DFT-LDA run on Pb2ScNbO6 [Pmm2, No. 25] finished: volume per atom = 13 Å^3/atom
GGA-PBEsol run on Ge [I4/mmm, No. 139] finished: lowest q = 0 optical phonon frequency ν_opt (minus sign if imaginary) = 68.15 cm^-1
LAK run on LiBiV4O12 [P-1, No. 2], 7.5 GPa finished: volume per atom = 11 Å^3/atom
WC run on WVS4, isolated sheet, in-plane strain: -3%, biaxial finished: electronic density of states near the Fermi level (within about 0.2 eV) = 0.570 states/eV per atom
GGA-PBE run on hexagonal diamond Si [P63/mmc, No. 194] finished: Debye temperature from elastic constants = 626.6 K [observed: Si (Fd-3m): Debye temperature = 636 K (calorimetric, near 0 K, from T^3 law)]
GGA-PBEsol run on Ni2InSb [Pmn21, No. 31], -3% uniaxial deformation along [010] finished: cell length a = 3.803 Å, length of lattice vector b = 5.915 Å, unit-cell parameter c = 5.755 Å, mass density = 9.081 g/cm³, average nearest-neighbor distance = 2.532 Å, shortest bond length from Sb to its first coordination sphere = 2.471 Å
revPBE run on Ag5In3Sb4 [Pmm2, No. 25], (001) biaxial strain, ε∥ = +1.6%, ε⊥ = 0 finished: calculated bandgap energy = 0.0 eV
Stillinger-Weber (force field) run on Cd4HgS5 [Imm2, No. 44], +2% (001) biaxial strain finished: volume per atom = 25 Å^3/atom